Simulation summary

* Mg₂V₃Mo₆N₁₂ in P3̄1m, (112̄2) slab: DFT-PBEsol E_surf 2.15 J/m^2
* AgFe(SeO₃)₂ in R3̄: r2SCAN+U+rVV10 E_form -0.94 eV per atom